formula, symmetry, system, method, remark, result
orthorhombic VSnS4, "Cmmm, orthorhombic", at 1.5 GPa, DFT (PBEsol), -, atomic volume 19.8 A^3/atom
CdCoBr4, -, "nanosheet, -1% biaxial strain in its plane", DFT (PBE), doubtful, calculated E_gap 0.51 eV
polar orthorhombic zirconium dioxide, -, "+2.4% uniaxial strain along [001], other dimensions held", PET-OMAD-S (machine-learned potential), -, strain energy 7.468 meV per atom; uniaxial stress σ (positive in tension) 8.845 GPa
monoclinic Al3PAs2, "Cm, monoclinic", -, GFN1-xTB (tight binding), -, "Voigt–Reuss–Hill shear modulus 31.74 GPa; E_Hill 82.46 GPa; ω_max(Γ) of the simulation cell 404.4 cm-1; energy relative to the ordered Imm2 structure 0.641 meV per atom; polycrystalline Poisson's ratio ν (Hill average) 0.299; theoretical Vickers hardness (Hv, empirical model) 4.793 GPa"